wurtzite GaN (space group P63mc), Ru on Ga's site, net spin 1 μB at charge 0 and 2 μB at charge -1, in a metastable form at charge -1 / DD-r2SCAN (remark: a lower electronic state was found; the carrier changes its orbital on the way; from an extrapolated curve; such barriers missed their lab check, and real ones can be far lower) / classical activation energy for hole capture at charge -1, from the CC diagram: 2.32 eV
bare (-111) surface of monoclinic ZrO2, Si atom (in H6NSi2; bonded to 3 H and N; one of 2 alike) of reacted trisilylamine (split into SiH3 (on O) and H6NSi2 (on Zr)), adsorbed at an areal density of 0.75/nm² / PBEsol ΔSCF on r2SCAN+rVV10 geometries (remark: not checked against measurements; other products may be lower) / shift in Si 2p3/2 binding energy from that of Si bonded to 3 H and N in SiH3(NSi2H6) vapor: -1.37 eV
cubic GaAs (space group F-43m), fully relaxed (001)[110] shear deformation / r2SCAN meta-GGA / minimum phonon frequency over q-points commensurate with a small supercell at a shear strain of 24.5% (excluding acoustic modes at Γ, imaginary given as negative): 1.83 THz
dissociative electron attachment to gas-phase IrH(PF3) yielding Ir(PF3)⁻ + H / r2SCAN-D4//ωB97X-D3(BJ) (remark: not checked against measurements; a ground state's spin is unsure) / Eth (thermochemical, 0 K): 1.57 eV
the reaction Al(CH3)3F* → Al(CH3)2F* + CH3* on Al/Ir-terminated IrAl(110) / RPBE//rev-vdW-DF2 (remark: this method puts whole depositions too far uphill) / reaction energy for separately adsorbed reactants and products: -0.67 eV
reaction of adsorbed Al(CH3)2 with adsorbed MoOCl4 to form adsorbed Al(CH3)2Cl and MoOCl3 on Mo(110) / harmonic transition-state theory on r2SCAN+rVV10//rev-vdW-DF2 (remark: the same calculation in rev-vdW-DF2 missed its lab check on barriers; the path may rise further; only an estimate, as no saddle converged; further bonds break past the saddle) / log10 of the forward rate constant in s⁻¹ at 200 °C, per site at unit coverages: 6.8 / log10 of the forward rate constant in s⁻¹ at 300 °C, per site at unit coverages: 7.8 / log10 of the forward rate constant in s⁻¹ at 400 °C, per site at unit coverages: 8.4 / log10 of the backward rate constant in site⁻¹ s⁻¹ at 300 °C and unit coverages: 2.7
Y-substituted wurtzite AlN (16.7% cation-site substitution), +1% biaxially strained (0001) film, disorder represented by a single Al40Y8N48 SQS, concerted polarization flip through the flat-layered hexagonal structure / r2SCAN+rVV10 / cell volume per cation at the saddle point: 21.10 Å3 / c/a ratio at the transition state: 1.412 / calculated VBM–CBM gap (at the transition state): 2.50 eV
zircon (ZrSiO4), La substitutional on Si / r2SCAN with HSE06 band edges + a polaron self-interaction correction (remark: a charge may not be stable; such peaks were too low in GaN; this method missed its lab check on levels) / luminescence peak if a centre of charge 0 captures an electron radiatively: 3.26 eV